Simulation summary

Within LAK on r2SCAN geometries, an O atom (bonded to 4 Zn; 3.59 Å from the defect) at an O vacancy holding one H (charge +1; as H on metal; the missing O was bonded to 1 Ga and 3 Zn; nearest metals Zn at 1.7 Å, Zn at 2.1 Å, Ga at 2.7 Å, Zn at 2.7 Å and Ga at 3.5 Å) in amorphous multicomponent oxide with In, Ga and Zn cations in a mole ratio of 1:3:6 (remark: such values missed their lab check; a learned potential made the glass) is found to have a ¹⁷O quadrupolar coupling constant C_Q of 2.01 MHz. Within r2SCAN on HSE06 geometries, the Zr_La defect in hexagonal lanthanum oxide (P-3m1, No. 164) (charge 0, spin 1/2, about Cs symmetry, nucleus: Zr with 5 O at 2.06 to 2.17 Å, part of the defect and with the most spin) (remark: not checked against measurements; this charge is never the stable one) is found to have a ⁹¹Zr quadrupole coupling constant C_Q of -67.3 MHz. the gas-phase abstraction Ru(acac)3 + CH3 → Ru(CH3C(O)CHC(CH2)O)(acac)2 + CH4 (acac: acetylacetonate) was studied in transition-state theory with Eckart tunneling on ωB97M-V//ωB97X-D3(BJ) (remark: not checked against measurements), where its common logarithm of the high-pressure limiting rate coefficient in cm³ molecule⁻¹ s⁻¹ at 100 °C equals -18.2, its common logarithm of the high-pressure limiting rate coefficient in cm³ molecule⁻¹ s⁻¹ at 200 °C equals -17.4, its common logarithm of the high-pressure limiting rate coefficient in cm³ molecule⁻¹ s⁻¹ at 300 °C equals -16.8 and its common logarithm of the high-pressure limiting rate coefficient in cm³ molecule⁻¹ s⁻¹ at 400 °C equals -16.3. Within LAK on r2SCAN geometries, GaN (P63mc) with F on 2.78% of the N sites (1.2×10²¹ cm⁻³) (periodic array of neutral dopants, at the undoped r2SCAN lattice, site symmetry m, no spin-orbit coupling) (remark: not checked against measurements; another form is close in energy, and other methods may prefer it; the conduction band edge is ill-defined) is found to have a change in energy on doping of the lowest level arising from the conduction band edge splitting of -1.782 eV, a spectral weight carried by the lowest level arising from the conduction-band-edge splitting of 20 %, a change in energy on doping of the second-lowest level arising from the conduction band edge splitting of 0.359 eV and a Bloch spectral weight of the next-to-lowest level of the split CB edge of 76 %. Within harmonic transition-state theory on rev-vdW-DF2, CH3CH2OH* → CH3CHOH* + H* on Ru(0001) precovered with 5.9 Cl/nm² (surface cell area 1.02 nm²) (remark: this method missed its lab check on clean surfaces' barriers; any barrier to entering the layer is left out) is found to have a log10 γ (reaction probability per gas-phase collision with the surface, no blocking by the layer, 300 °C) of -3.4. Within B3LYP-D4/C-PCM, the third transition state in the aqueous cleavage of the Si-Si bond of SiF2-Si on an edge of a ten-atom cage cut from silicon and capped with H, as on a (100) face (a cluster model of silicon) by F⁻ with NH4⁺ (3 further explicit waters, etchant at 1 mol/L, its parts already together, associative path; at this point: Si-O forms) is found to have a distance between the central Si and the leaving Si of 5.125 Å, an absolute value of the imaginary frequency of 124 cm⁻¹, a forming Si–O bond distance of 2.244 Å and an angle θ between the incipient bond and the bond to the leaving group (LG) of 29 °. Within r2SCAN+rVV10, a C atom (bonded to 3 H and C; C-C 1.52 Å) of intact adsorbed AlEt3 on fluorinated m-HfO2(-111) slab with 18.3 F atoms per nm² of surface (adsorbed at a surface density of 0.76 × 10¹⁴ per cm²) (remark: the surface is metastable, as it has a lower form; partly dissociated, with a bond stretched by over 18%; a bond of the surface opens) is found to have a bond distance R(C–H) of 1.09 Å and a Δz above the uppermost heavy atom of the adsorbate-free surface of 1.0 Å. Within PBE0-D3(BJ)//ωB97X-D3(BJ), the protolysis reaction NbBr5(g) + (CH3)3CNH2(g) → Nb((CH3)3CNH)Br4(g) + HBr(g) (remark: the same calculation in ωB97M-V missed its lab check on activation energies) is found to have a 298 K activation enthalpy for the singlet channel measured from the separated-reactant asymptote of 29.1 kJ/mol.